r2SCAN predicts that Sr7Ru6O21 (space group R3) has a mean Bader charge (Sr) of 1.64 e, a mean Bader charge (Ru) of 2.00 e and a mean Bader charge (O) of -1.12 e. r2SCAN+rVV10 gives Bi4CaS7 (space group Cm) a mean Bader charge (Ca) of 1.51 e, a mean Bader charge (Bi) of 1.37 e and a mean Bader charge (S) of -1.00 e. r2SCAN+rVV10 predicts that InBa2GeTe5 (space group Cmc21) has a mean Bader charge (Ba) of 1.40 e, a mean Bader charge (In) of 0.79 e, a mean Bader charge (Ge) of 0.47 e and a mean Bader charge (Te) of -0.81 e. r2SCAN predicts that Pt2Sr2Ba3 (space group C2/m) has a mean Bader charge (Ba) of 0.84 e, a mean Bader charge (Sr) of 0.89 e and a mean Bader charge (Pt) of -2.15 e. r2SCAN predicts that PdLaAs2 (space group Cmcm) has a mean Bader charge (La) of 1.65 e, a mean Bader charge (Pd) of -0.44 e and a mean Bader charge (As) of -0.61 e. r2SCAN gives Ca4Mg3Cu (space group P4/mmm) a mean Bader charge (Ca) of 1.21 e, a mean Bader charge (Mg) of -1.08 e and a mean Bader charge (Cu) of -1.60 e. r2SCAN+rVV10 gives RhY6Te2 (space group P-62m) a mean Bader charge (Y) of 1.15 e, a mean Bader charge (Rh) of -2.95 e and a mean Bader charge (Te) of -1.85 e. r2SCAN gives ReNa3O5 (space group P3121) a mean Bader charge (Na) of 0.89 e, a mean Bader charge (Re) of 2.99 e and a mean Bader charge (O) of -1.13 e. r2SCAN+rVV10 predicts that Np2BiRb3Te6 (space group C2/m) has a mean Bader charge (Rb) of 0.78 e, a mean Bader charge (Bi) of 0.92 e, a mean Bader charge (Np) of 1.69 e and a mean Bader charge (Te) of -1.10 e. r2SCAN predicts that AuPdYbSi2 (space group I-4m2) has a mean Bader charge (Yb) of 1.51 e, a mean Bader charge (Pd) of -0.69 e, a mean Bader charge (Au) of -1.05 e and a mean Bader charge (Si) of 0.11 e. r2SCAN gives Rh2NiFe3 (space group Cmmm) a mean Bader charge (Fe) of 0.57 e, a mean Bader charge (Ni) of -0.31 e and a mean Bader charge (Rh) of -0.70 e. r2SCAN predicts that TlGeRuO6 (space group P312) has a mean Bader charge (Tl) of 1.75 e, a mean Bader charge (Ge) of 2.53 e, a mean Bader charge (Ru) of 2.15 e and a mean Bader charge (O) of -1.07 e. r2SCAN predicts that Ga6RhCa2 (space group C2/m) has a mean Bader charge (Ca) of 1.35 e, a mean Bader charge (Rh) of -1.04 e and a mean Bader charge (Ga) of -0.28 e. r2SCAN+rVV10 predicts that Zn2SrRb2S4 (space group C2/m) has a mean Bader charge (Rb) of 0.82 e, a mean Bader charge (Sr) of 1.50 e, a mean Bader charge (Zn) of 0.88 e and a mean Bader charge (S) of -1.23 e. r2SCAN gives In2ZnAu4Ca (space group R-3m) a mean Bader charge (Ca) of 1.45 e, a mean Bader charge (Au) of -0.82 e, a mean Bader charge (Zn) of 0.62 e and a mean Bader charge (In) of 0.61 e. r2SCAN predicts that CuZr4Se8 (space group F-43m) has a mean Bader charge (Cu) of 0.49 e, a mean Bader charge (Zr) of 1.99 e and a mean Bader charge (Se) of -1.06 e. r2SCAN gives Sc2Hf3Si4 (space group P21/c) a mean Bader charge (Sc) of 1.52 e, a mean Bader charge (Hf) of 1.24 e and a mean Bader charge (Si) of -1.69 e. r2SCAN+rVV10 predicts that TlSO2Cl (space group P21) has a mean Bader charge (Tl) of 0.81 e, a mean Bader charge (S) of 2.37 e, a mean Bader charge (Cl) of -0.57 e and a mean Bader charge (O) of -1.30 e. r2SCAN gives Rh3PdAl4 (space group P4/mmm) a mean Bader charge (Rh) of -2.15 e, a mean Bader charge (Pd) of -1.65 e and a mean Bader charge (Al) of 2.02 e. r2SCAN+rVV10 gives C10H10BCl3CuF4N2S2 (space group P-1) a mean Bader charge (N) of -1.36 e, a mean Bader charge (H) of 0.22 e, a mean Bader charge (Cu) of 0.99 e, a mean Bader charge (B) of 2.52 e, a mean Bader charge (C) of 0.19 e and a mean Bader charge (S) of 0.18 e. r2SCAN gives Ga3Cu8Mg (space group P3m1) a mean Bader charge (Mg) of 1.62 e, a mean Bader charge (Cu) of -0.26 e and a mean Bader charge (Ga) of 0.15 e. r2SCAN+rVV10 predicts that Cs2NbBr4F2 (space group C2/m) has a mean Bader charge (Cs) of 0.87 e, a mean Bader charge (Nb) of 2.27 e, a mean Bader charge (Br) of -0.65 e and a mean Bader charge (F) of -0.71 e. r2SCAN+rVV10 gives Ba6Te3SeBr2 (space group C2/m) a mean Bader charge (Ba) of 1.32 e, a mean Bader charge (Te) of -1.50 e, a mean Bader charge (Se) of -1.55 e and a mean Bader charge (Br) of -0.93 e. r2SCAN+rVV10 predicts that Tl2KCs3Br6 (space group C2/m) has a mean Bader charge (Cs) of 0.83 e, a mean Bader charge (K) of 0.85 e, a mean Bader charge (Tl) of 0.67 e and a mean Bader charge (Br) of -0.78 e. r2SCAN predicts that In6Ag4Ba (space group P-6m2) has a mean Bader charge (Ba) of 1.27 e, a mean Bader charge (Ag) of -0.49 e and a mean Bader charge (In) of 0.12 e. r2SCAN predicts that Hf2CoNi (space group Fm-3m) has a mean Bader charge (Hf) of 1.36 e, a mean Bader charge (Co) of -1.34 e and a mean Bader charge (Ni) of -1.39 e. r2SCAN+rVV10 gives SnBaP2 (space group C2/c) a mean Bader charge (Ba) of 1.41 e, a mean Bader charge (Sn) of 0.97 e and a mean Bader charge (P) of -1.19 e. r2SCAN gives RuFeTi6 (space group I4/mmm) a mean Bader charge (Ti) of 0.55 e, a mean Bader charge (Fe) of -1.29 e and a mean Bader charge (Ru) of -2.00 e. r2SCAN gives Ga2SrP2 (space group R-3m) a mean Bader charge (Sr) of 1.40 e, a mean Bader charge (Ga) of 0.62 e and a mean Bader charge (P) of -1.32 e. r2SCAN predicts that Mg6In5Bi (space group Immm) has a mean Bader charge (Mg) of 1.41 e, a mean Bader charge (In) of -1.37 e and a mean Bader charge (Bi) of -1.63 e. r2SCAN+U gives V4O3F5 (space group Cm) a mean Bader charge (V) of 1.90 e, a mean Bader charge (O) of -1.22 e and a mean Bader charge (F) of -0.79 e. r2SCAN predicts that V2AlBiO8 (space group P-3m1) has a mean Bader charge (Bi) of 2.10 e, a mean Bader charge (Al) of 2.61 e, a mean Bader charge (V) of 2.28 e and a mean Bader charge (O) of -1.16 e.